DFT results

Q: What does ωB97X-D3(BJ) give for gaseous RuCp(SiH3)(CO)2⁺ (doublet, cation of: dicarbonyl(cyclopentadienyl)(silyl)ruthenium)?
A: The SiH3 group spin population (Hirshfeld) is 0.02 and the Hirshfeld spin population per carbonyl ligand is 0.09.

Q: What does PBEsol (partly with r2SCAN force constants) + T-matrix and Boltzmann transport give for sulfur at the oxygen position in α-beryllium monoxide (neutral, 1e20 defects/cm³, averaged over directions) (remark: the same calculation in r2SCAN missed its lab check)?
A: The lattice thermal conductivity at room temperature with defect scattering from the mass difference only is 266 W m-1 K-1 and the lattice thermal conductivity at room temperature with defect scattering from force-constant changes only is 264 W m-1 K-1.

Task: estimate the DFT (r2SCAN) result for Mn solute in dimolybdenum nitride in I4_1/amd (rich limits set by the pure elements or spontaneous vacancies, ignoring other compounds) (remark: this method missed its lab check; the host's order may not be its lowest; the perfect host can distort, which makes this less sure; may not be converged with the cell's size; this route is in doubt).
Answer: activation energy for Mo-vacancy-mediated diffusion at equilibrium under Mo-rich conditions, referenced to the most stable site 2.87 eV and equilibrium activation energy for diffusion by the Mo vacancy mechanism, relative to its most stable site (N-rich limit) 2.85 eV

Task: estimate the transition-state theory with Eckart tunneling on r2SCAN-D4//ωB97X-D3(BJ) result for the gas-phase formation of Rh(CH2CHCH2)2(NH2NH) and CH3CHCH2 from Rh(CH2CHCH2)3 and N2H4 by protonolysis (remark: the same calculation in ωB97M-V missed its lab check on rates).
Answer: log₁₀[k∞(100 °C)/(cm³ molec⁻¹ s⁻¹)] -20.2, log₁₀[k∞(200 °C)/(cm³ molec⁻¹ s⁻¹)] -19.2, log₁₀[k∞(300 °C)/(cm³ molec⁻¹ s⁻¹)] -18.4 and log₁₀[k∞(400 °C)/(cm³ molec⁻¹ s⁻¹)] -17.8

Task: estimate the transition-state theory on r2SCAN+rVV10 result for the reaction O-[C3H9Si]* + Ru(EtCp)2 → O-Ru(EtCp)* + [C3H9Si]EtCp (Ru(EtCp)2 = bis(ethylcyclopentadienyl)ruthenium) at a full inhibitor layer of hexamethyldisilazane (bound by SiMe3(NHSiMe3) + H* → SiC3H9* + SiC3H11N; 2.8 per nm²), less one molecule per cell, on amorphous SiO2 with 4.1 OH per nm² (1.45 nm² cell, gas at 10 Pa) (remark: not checked against measurements; a higher saddle may lie on the way; from a constrained structure, not a true saddle; one patch of a glass that a learned potential made; the separated products may be too high; the slab has a lower form; with estimated vibrations).
Answer: log10(net TOF / s⁻¹) at 150 °C, without competing reactions -40.5, log10(net TOF / s⁻¹) at 250 °C, without competing reactions -33.4 and log10(net TOF / s⁻¹) at 350 °C, without competing reactions -28.5

Task: estimate the rev-vdW-DF2//r2SCAN+rVV10 result for the reaction [C2H2N3]* + MoO2Cl2 → Cl* + [C2H2N3]MoO2Cl* at a full inhibitor layer of 1,2,4-triazole (bound by triazole → C2H2N3* + ½ H2; 5.6 per nm²), less one molecule per cell, on bare TiN(100) surface (1.78 nm² cell) (remark: not checked against measurements; in the adsorbed product the ligand only bridges to the surface).
Answer: reaction energy from the separated reactants to the adsorbed products -1.98 eV

Task: estimate the ωB97M-V/SMD//B3LYP-D4 result for the aqueous cleavage of the Si-Si bond of Si(OH)3-SiH3 (a cluster model of silicon) by HF (6 further explicit waters, etchant at 1 mol/L, associative path) (remark: this method missed its lab check; the change with temperature is unreliable).
Answer: largest free energy barrier at 80 °C measured from the reactants or any preceding minimum 82.2 kJ/mol and log₁₀(k_TST/s⁻¹) per bond (80 °C, [etchant] = 1 M) 0.7

Q: What does HSE06 on r2SCAN geometries give for an O atom (neighbours Zn at 2.02 Å (which has 3 O), Zn at 2.03 Å (5 O), In at 2.06 Å (5 O), In at 2.15 Å (5 O); 2.67 Å from the defect) at an O vacancy (charge 0; the missing O was bonded to 3 In and 1 Zn; nearest metals Zn at 1.8 Å, In at 2.0 Å, In at 2.5 Å, In at 2.7 Å and Zn at 2.8 Å) in amorphous indium-zinc oxide (1:1 In:Zn) (remark: such values missed their lab check; a learned potential made the glass)?
A: The ¹⁷O quadrupolar coupling constant C_Q is -2.65 MHz and the asymmetry parameter of the nuclear quadrupole interaction is 0.87.

Q: What does r2SCAN-D4/SMD//B3LYP-D4 with no outer waters give for the aqueous conversion of [SbF(OH)4]²⁻ (distorted square pyramidal, singlet) to [SbOF(OH)2]²⁻ (seesaw, singlet) (balanced by liquid water) (remark: not checked against measurements)?
A: The standard free energy change ΔG° at 25 °C is 3.6 kJ/mol.

Q: What does r2SCAN+rVV10 give for wurtzite Al0.67Sc0.33N with B on 16.7% of the cation sites ((0001) film at +1% biaxial strain, one quasi-random Al24Sc16B8N48 cell) (remark: this method missed its lab check)?
A: The kt2 (electromechanical coupling) is 20.1 %.

Q: What does HSE06 ΔSCF on r2SCAN geometries give for an O atom (of a hydroxyl; neighbours Ga at 1.93 Å (which has 4 O), In at 2.23 Å (6 O); H at 0.980 Å; 0.98 Å from the defect) at interstitial H (charge +1; as a hydroxyl; nearest metals Ga at 2.5 Å, In at 2.7 Å, Ga at 2.9 Å, Ga at 3.2 Å and In at 3.2 Å) in amorphous indium-gallium oxide (3:1 In:Ga) (remark: a learned potential made the glass; without the cell's charged background, about 0.2 eV higher per unit of positive charge)?
A: The O 1s core-level binding energy shift relative to the O average in the defect-free film is 2.12 eV.

Task: estimate the r2SCAN+rVV10 on rev-vdW-DF2 geometries result for an ordered monolayer of the phosphonic acid C11H26NO3P (R-PO(OH)2 → RPO3H* + ½ H2, R = 11-aminoundecyl) on pristine (0001) facet of Ru (3.97 molecules per nm², 1 per cell) (remark: not checked against measurements).
Answer: reaction energy per molecule relative to the uncoated surface and gas-phase molecules (negative = favorable) -3.30 eV and bare-substrate work function 5.17 eV

Q: What does RPBE//rev-vdW-DF2 give for the elementary step *Al(CH3CH(CH3)O)Cl → *Al(CH3CH(CH3)O) + *Cl on the Al termination of Al3Ti(110)?
A: The intrinsic activation energy of the surface step, from the adsorbed reactant is 0.95 eV.

Task: estimate the ωB97X-D3(BJ) result for gaseous GaMe2(SMe)⁺ (doublet, cation of: (methanethiolato)dimethylgallium).
Answer: r(Ga-C) (center to ligand) 1.925 Å, gallium–sulfur distance 2.471 Å, C–Ga–C interatomic angle 149 degrees, minimum C-Ga-S angle 103 degrees and widest C–Ga–S angle 108 degrees

Q: What does DLPNO-CCSD(T)/CBS//B3LYP-D4 plus ωB97M-V/SMD solvation give for aqueous silicon–hydrogen bond oxidation in the SiH(GeH3)F–H cluster model of SiGe with H2O2 as the oxidant (3 further explicit waters, etchant at 1 mol/L, multistep oxidation) (remark: this method missed its lab check; in ωB97M-V/SMD it lies below a neighboring minimum, so is no barrier from that side)?
A: The G(TS1) − G(separated reactants) for Si–O bond formation with H transfer at 25 °C is 46.5 kJ/mol.

Task: estimate the ωB97M-V//ωB97X-D3(BJ) result for gaseous GaMe2(CH2SiMe3) (name: dimethyl(trimethylsilylmethyl)gallium).
Answer: cation energy change on optimisation from the neutral molecule's geometry -0.89 eV

Q: What does RPBE//r2SCAN+rVV10 give for the etch step (*Si)(*SiH)2SiF + HCl(g) → (*Si)(*SiH)SiClF + *SiH2 (HCl breaking the Si-Si chain bond) on Si(110):H (1 H per top Si) (1.25 nm² cell) (remark: not checked against measurements)?
A: The reactant adsorption energy (negative if bound) is -0.01 eV and the product energy relative to the separated reactants is 0.80 eV.

Q: What does r2SCAN+rVV10 give for a surface Ir atom (bonded to H and 9 Ir; 0.1 Å above the adsorbate-free surface's top heavy atom) beside the adsorbed product of the step N2H4 → NHNH2* + H* (N2H4 dissociates at a bond to H) on bare Ir(111) (coverage 0.98 per nm²) (remark: the product may have lower forms)?
A: The Ir–H bond length is 1.59 Å, the shortest Ir–Ir bond is 2.68 Å and the longest Ir–Ir bond length is 2.76 Å.

Task: estimate the transition-state theory on HSE06-D3(BJ)//r2SCAN+rVV10 result for HfI4 adsorbed on a full inhibitor layer of butylphosphonic acid (bound by BuPO3H2 + OH* → PC4H10O3* + H2O; 3.3 per nm²), less one molecule per cell, on amorphous HfO2 with 6.7 OH per nm² (1.19 nm² cell, gas at 10 Pa) (remark: not checked against measurements; one patch of a glass that a learned potential made; with estimated vibrations).
Answer: log10(equilibrium coverage) of the molecularly adsorbed species at 250 °C, as a fraction of sites and with reactions neglected 0.0

Task: estimate the r2SCAN + T-matrix result for the oxygen monovacancy (V_O) in bixbyite diindium trioxide in Ia-3 (neutral) (remark: not checked against measurements; a lower structure may have been missed; this charge state may not be the stable one).
Answer: resonant frequency of phonon–defect scattering 1.9 THz

Task: estimate the RPBE//rev-vdW-DF2 result for cyclo[C(C)CHCHCHCHCH]* → CHCHCHCHCHCC* on Mo(110) (remark: not checked against measurements).
Answer: ΔrE for separately adsorbed species -0.33 eV

Task: estimate the r2SCAN ΔSCF on r2SCAN+rVV10 geometries result for a surface Si atom (bonded to 3 Co and 2 Si, and to O of the adsorbate; 0.2 Å below the adsorbate-free surface's top heavy atom) beside intact adsorbed CF3COOH on (111)-oriented CoSi2 with a bare surface ending in the atomic planes Si, Co, Si (coverage 0.91 per nm²) (remark: its lab check passed, but had no case like this; at best metastable, as a reacted form is lower).
Answer: Si 2p3/2 binding energy (referenced to the Fermi level, calibrated to one measured line) 99.76 eV, Si 2p3/2 chemical shift referenced to the substrate's own Si 2p3/2 line 0.37 eV, initial-state contribution to the Si 2p3/2 core-level shift relative to the substrate peak 0.33 eV and Si 2p3/2 core-level shift from the substrate line (final-state part only) 0.04 eV

Q: What does binary-encounter-Bethe (BEB) theory on Hartree-Fock orbitals with an ωB97M-V threshold give for gaseous In(CF3) (name: (trifluoromethyl)indium) (remark: not checked against measurements)?
A: The total electron-impact ionization cross section at 70 eV is 7.93 Å², the total electron-impact ionization cross section at 100 eV is 8.32 Å², the total electron-impact ionization cross section at 200 eV is 7.50 Å², the total electron-impact ionization cross section at 500 eV is 4.95 Å² and the total electron-impact ionization cross section at 1000 eV is 3.17 Å².

Task: estimate the r2SCAN-D4//ωB97X-D3(BJ) result for the gas-phase dissociative ionization e⁻ + IrCp(CO)(NCMe) → Ir(CO)(NCMe) + Cp⁺ + 2 e⁻ (NCMe: acetonitrile) (remark: not checked against measurements).
Answer: thermochemical threshold at 0 K 11.24 eV

Q: What does ωB97M-V//ωB97X-D3(BJ) give for the gas-phase dissociative electron attachment e⁻ + BH2Et → BH2⁻ + C2H5 (remark: not checked against measurements; a ground state's spin is unsure)?
A: The thermochemical threshold at 0 K is 4.14 eV.

Task: estimate the ωB97M-V/SMD//B3LYP-D4 result for the first transition state in the aqueous cleavage of the Ge-Si bond of Ge(OSiH3)3-SiH3 (a cluster model of SiGe under its native oxide) by HF2⁻ (3 further explicit waters, etchant at 1 mol/L, associative path; at this point: Ge-F forms and 2 H transfers).
Answer: Ge-Si WBO (bond to leaving group) 0.91, charge of the central Ge in Knizia's intrinsic atomic orbital scheme 1.30 e, leaving-silicon IAO charge 0.47 e and Wiberg bond index (WBI) for the incipient Ge–F bond 0.08

Task: estimate the r2SCAN+rVV10 result for one Kr atom on free-standing monolayer h-BN with a triangular nine-atom hole (six B and three N) whose 9 rim atoms each carry one H (at the transition state for passing through).
Answer: strain energy of the sheet 0.10 eV and M_tot (spin) 0.00 μ_B

Task: estimate the r2SCAN-D4/SMD//B3LYP-D4 result for Si(OH)3–NHCH3 + H3O⁺(aq) (Si–N acid hydrolysis, SiCN cluster model) (3 further explicit waters, etchant at 1 mol/L, associative path) (remark: this method missed its lab check; the change with temperature is unreliable; ωB97M-V's Si-N barriers are far below those from measured etch rates).
Answer: log₁₀(k_TST/s⁻¹) per bond (80 °C, [etchant] = 1 M) 8.3 and log₁₀(k_TST/s⁻¹) per bond (160 °C, [etchant] = 1 M) 9.0

Task: estimate the HSE06 on r2SCAN geometries result for a Ga atom (bonded to 4 O; 2.95 Å from the defect) at an O vacancy (charge 0; the missing O was bonded to 3 In and 1 Zn; nearest metals In at 1.3 Å, In at 2.1 Å, Zn at 2.2 Å, In at 2.9 Å and Ga at 3.0 Å) in amorphous InGaZnO4 (remark: such values missed their lab check; a learned potential made the glass).
Answer: gallium-71 quadrupolar coupling C_Q -14.5 MHz

Task: estimate the ωB97M-V//ωB97X-D3(BJ) result for the gas-phase ion-pair formation e⁻ + Si(nBu)Cl2 → SiCl2⁻ + nBu⁺ (rearranged) + e⁻ (remark: not checked against measurements).
Answer: thermochemical threshold at 0 K 7.67 eV

Q: What does DFT (r2SCAN) give for a Ga atom (bonded to 4 O; 3.81 Å from the defect) at an O vacancy (charge 0; the missing O was bonded to 3 Ga; nearest metals Ga at 1.5 Å, Ga at 1.6 Å, Ga at 2.3 Å, In at 3.1 Å and Ga at 3.4 Å) in amorphous indium-gallium oxide (1:5 In:Ga) (remark: not checked against measurements; a learned potential made the glass; with the core hole its sign may differ)?
A: The Ga 1s BE shift (initial state only) vs. mean Ga BE of the defect-free film is 0.14 eV and the initial-state ΔBE(Ga 1s) vs. the same atom without the defect is 0.24 eV.

Q: What does ωB97M-V//ωB97X-D3(BJ) give for the gas-phase dissociative ionization e⁻ + InMe2(OiPr) → InMe(OiPr)⁺ + CH3 + 2 e⁻ (remark: not checked against measurements)?
A: The thermochemical threshold at 0 K is 9.02 eV.